- orthorhombic CGeSiSn in Pmm2: DFT (PBEsol) density of electronic states g(E) within roughly 0.2 eV on either side of the Fermi level 0.288 states/eV per atom, average Fermi velocity 8.125 10⁵ m/s
- orthorhombic ordered Sc0.4In0.2Al0.4N in Immm, P = 6 GPa: DFT (PBEsol) volume per atom 10.2 Å³ per atom
- trigonal AsBrCuMn in P3m1, P = 4 GPa: SevenNet-l3i5 (machine-learned potential) volume per atom 18.2 Å³ per atom
- rhombohedral Hf3Sb2W3 in R32, using the Ti3W3Sb2 cell parameters: DFT (PBE) calculated band gap 0.00 eV
- hexagonal Co5InSr5 in P-6m2: DFT (PBE) calculated lowest unoccupied minus highest occupied band energy on the Brillouin-zone sampling grid (can exceed the band gap, 0 if smaller than 0.1 eV) 0.00 eV
- cubic Fe4MnO8Zn in F-43m: PBE+U calculated lowest unoccupied minus highest occupied band energy on the Brillouin-zone sampling grid (can exceed the band gap, 0 if smaller than 0.1 eV) 1.57 eV
- Zr3CN in R3c, -1% biaxial strain in the (10-10) plane: PET-OMAD-S (machine-learned potential) volume per atom 14.3 Å³ per atom
- Fe2PSbSe6, ultrathin sheet: r2SCAN meta-GGA (remark: doubtful) electron affinity 3.96 eV
- hexagonal Fe9Ni in P-6m2: MACE-MPA-0 (machine-learned potential) incompressibility 68 GPa
- rhombohedral F4H3K in R-3c, under uniaxial strain of +4.5% in the [1-100] direction, other dimensions fixed: HSE06@PBE calculated band gap 9.41 eV
- orthorhombic ordered SrHf0.5Zr0.5O3 in Pmm2: DFT (PBEsol) (remark: doubtful) harmonic mean of the directional hole effective masses 1.361 mₑ
- Zr3Ge3N8 in C2, -1% biaxial strain in the (100) plane: r2SCAN meta-GGA electron effective mass m* 0.72 mₑ
- monoclinic NaNiTe2 in C2/c: DFT (PBE) (remark: doubtful: it includes the strain energy of another functional's geometry) heat of formation -0.34 eV atom⁻¹
- monoclinic F11MnTlZr2 in C2/m: PBE+U lattice parameter along the a axis 9.707 Å, unit cell dimension b 7.338 Å, unit-cell parameter c 7.870 Å, angle between the a and c axes of the conventional cell 115.1 degrees
- orthorhombic CoMnTe2 in Pmma, (001)-plane biaxial strain: -3%: SevenNet-l3i5 (machine-learned potential) strain energy per atom 20.55 meV per atom, average in-plane stress (σxx + σyy)/2 (tensile > 0) -6.166 GPa
- trigonal Al2O6ScY in P-3m1: rSCAN (remark: doubtful: it includes the strain energy of another functional's geometry) heat of formation -3.60 eV atom⁻¹
- In3GaTeSe3 in P3m1, +2.4% biaxial strain in the (0001) plane: PET-OMat-S+D3(BJ) (machine-learned potential) strain energy per atom 7.877 meV per atom, average in-plane stress (σxx + σyy)/2 (tensile > 0) 1.725 GPa
- Ga2AlSb3 in Imm2, at 1.5 GPa: DFT (PBE) lowest optical-branch frequency at the BZ center (negative for an imaginary mode) 51.23 cm^-1
- cubic Ca3Pb in Pm-3m, (110)-plane biaxial strain: +2%: DFT-LDA volume per atom 30.3 Å³ per atom
- hexagonal Li3P in P6/mmm: DFT (PBEsol) mass density 1.107 g/cm³, average nearest-neighbor distance ⟨dNN⟩ 2.441 Å, lattice parameter along the a axis 4.351 Å, unit-cell parameter c 4.738 Å, mean P-site bond distance (CN = 8) 2.476 Å [experimental value: Li3P (Na3As type, P63/mmc): density = 1.43 g/cm³ (298 K)]
- rhombohedral ordered AlAs0.5Sb0.5 in R3m: DFT (PBEsol) harmonic mean of the directional hole effective masses 0.188 mₑ, Voigt–Reuss–Hill shear modulus 32.90 GPa, E_VRH 83.62 GPa, elastic stiffness c11 109.6 GPa, elastic stiffness c12 37.91 GPa
- Se2Te2VZr, ultrathin sheet: WC (remark: doubtful) density of electronic states g(E) within roughly 0.2 eV on either side of the Fermi level 0.557 states/eV per atom
- tetragonal Al2CoMn in P4/mmm: r2SCAN meta-GGA density of electronic states g(E) within roughly 0.2 eV on either side of the Fermi level 0.342 states/eV per atom, average Fermi velocity 5.012 10⁵ m/s, degree of spin polarisation around EF -8.41 %, largest on-site spin moment 2.794 Bohr magnetons
- rhombohedral ordered Sn0.3Si0.7 in R3m, (0001) biaxial strain, ε∥ = -3%, ε⊥ = 0: DFT (PBEsol) density of electronic states g(E) within roughly 0.2 eV on either side of the Fermi level 0.106 states/eV per atom, strain energy per atom 24.55 meV per atom, average in-plane stress (σxx + σyy)/2 (tensile > 0) -5.791 GPa